Computed values

* La4NiCd(311) surface in No. 216, treated as non-magnetic: r2SCAN meta-GGA surface energy 0.87 J/m²
* Hg2Zn2Se3S in Pc, (011) surface: r2SCAN+rVV10 surface energy 0.38 J/m²
* Pd3Pb3Bi4(151) surface in No. 63: r2SCAN meta-GGA work function 4.04 eV
* Mg24OsMo7N32 in No. 8: r2SCANh (remark: the magnetic order is undecided) largest atomic moment 0.73 μB, magnetisation 0.03 T
* Sr4Zn4Ge19(100) surface in No. 217: r2SCAN meta-GGA work function 3.91 eV
* AlGeO2(AsO4) in No. 1: G₀W₀@r2SCAN (with r2SCAN's spin-orbit coupling added) calculated least direct gap by G0W0 with spin-orbit coupling 7.05 eV, calculated excess of the least direct gap over the band gap by G0W0 with spin-orbit coupling 0.16 eV
* LaLu(CN2)3(10-11) surface in No. 161: r2SCAN meta-GGA surface energy 0.72 J/m²
* SiTeSe in No. 14: G₀W₀@r2SCAN (with r2SCAN's spin-orbit coupling added) calculated least direct gap by G0W0 with spin-orbit coupling 3.04 eV, calculated excess of the least direct gap over the band gap by G0W0 with spin-orbit coupling 0.10 eV
* naquite (iron monosilicide): r2SCAN meta-GGA (remark: the magnetic order is undecided) largest atomic moment 1.50 μB, magnetisation 0.00 T, size of the spin polarisation at Fermi level 0.00 %, lead of parallel spins over the best other order -3 meV per magnetic atom [experimental value: FeSi (phase not stated): saturation moment per atom 0.1 μB (5 K, disordered alloy, per Fe atom, magnetisation measurements)]
* InSBr (indium sulfide bromide) in No. 160, (0001)-oriented surface: r2SCAN+rVV10 surface energy 0.15 J/m²
* TiGe6NbMoF24 in No. 15: r2SCAN+U+rVV10 (remark: the magnetic order is undecided) net magnetic moment 0.09 μB per atom
* Cu2S in P43212, element: Cu, temperature: 600, vacancies: 0: PET-MAD corrected by r2SCAN, by classical dynamics log tracer diffusion coefficient of Cu (or its upper limit) at 600 K in the perfect crystal -4.95 log₁₀ of cm²/s, log10 of Cu's ionic conductivity (or its upper limit) at 600 K in the perfect crystal, in dynamics under a potential corrected by DFT 0.56 S/cm, activation energy of Cu's diffusion in the perfect crystal, in dynamics under a potential corrected by DFT 0.18 eV